Q: What does r2SCAN, with independent particles give for PuFeAl (C2/m)?
A: The film k at 365 nm is 2.68 and the refractive index n of the film at 365 nm is 2.39.

Task: estimate the LDA result for Hg2SeS (110) (P-4m2).
Answer: surface energy per unit area 0.29 J/m^2

Q: What does r²SCAN give for Ti5Sn2C3 (R-3m)?
A: The shear modulus μ is 114 GPa and the Young modulus is 277 GPa.

Task: estimate the anisotropic Eliashberg theory in r2SCAN result for GaMg3Sr (P21/m).
Answer: r2SCAN superconducting critical temperature from the anisotropic Eliashberg equations with any spin–orbit coupling (SOC) correction applied 0.0 K

Task: estimate the r2SCANh result for Cu2B2Se3S (C2).
Answer: heat of formation -0.29 eV atom⁻¹

Task: estimate the r2SCAN+rVV10 result for Bi3OSe3 (P63/m).
Answer: density 7.44 g cm⁻³, E_hull (compound itself excluded from the hull) 121 meV per atom, atomisation energy per atom 3.17 eV atom⁻¹ and D(E_F) 0.21 per eV per atom

Task: estimate the HSE06 result for Zn3MgTe4 (I-42m).
Answer: heat of formation -0.71 eV atom⁻¹

Task: estimate the r²SCAN result for Pt6AuZn5 (Immm).
Answer: bulk modulus K 198 GPa

Q: What does HSE06 give for CaGa2O4 (calcium gallate) (P21)?
A: The calculated direct band gap is 4.80 eV.

Task: estimate the HSE06 result for ZrCu2Se3 (C2/m).
Answer: calculated electronic band gap 1.21 eV

Q: What does r²SCAN give for Ca2ZrO4 (Pbca)?
A: The bulk modulus K is 131 GPa.

Q: What does r2SCANh give for HgLiPO4 (P-421m) (remark: without LO-TO splitting)?
A: The top zone-centre optical mode is 1086 cm⁻¹.